Calculated properties

formula; symmetry; case; method; result
P (phosphorus); #2; (11̄0) face; r2SCAN+rVV10; γ_surf 0.15 J/m2
Sr₂PtZn₃; #8; -; r2SCAN, from the optical spectrum; ω_p,intra 3.95 eV
Li2WO4; Fd-3m; -; HSE06; net magnetization 0.00 μ_B/atom
SrCu₃Mn₄O₁₂; #204; -; HSE06; four-phonon scattering fraction for heat-carrying phonons at 300 K (BTE, HSE06) 3.5 %